Calculated properties

LaOCl (001) on a Rh (100) substrate; r2SCAN+rVV10 (remark: this method missed its lab check); out-of-plane electronic dielectric constant of the film: 3.94
SrF2 (110) on an Ag (110) substrate; r2SCAN+rVV10 (remark: this method missed its lab check); out-of-plane electronic dielectric constant of the film: 2.18
ScAlN2 (110) on a Pt (110) substrate; r2SCAN+rVV10 (remark: this method missed its lab check); out-of-plane electronic dielectric constant of the film: 5.37
P42/nmc ZrO2(100), distorted by relaxation, on Fm-3m TiC(100); r2SCAN+rVV10 (remark: this method missed its lab check); out-of-plane electronic dielectric constant of the film: 5.27
Pnma LaScO3(100) on Im-3m Mo(110); r2SCAN+rVV10 (remark: this method missed its lab check); out-of-plane electronic dielectric constant of the film: 4.65
cubic ZrO2 (111) on a ML MoTe2 substrate; r2SCAN+rVV10 (remark: this method missed its lab check); out-of-plane electronic dielectric constant of the film: 5.34
SrTiO3 (110) (distorted by relaxation) on a ML MoS2 substrate; r2SCAN+rVV10 (remark: this method missed its lab check); out-of-plane electronic dielectric constant of the film: 5.48
monoclinic HfZrO4 (001) on a Ni (100) substrate; r2SCAN+rVV10 (remark: this method missed its lab check); out-of-plane electronic dielectric constant of the film: 4.78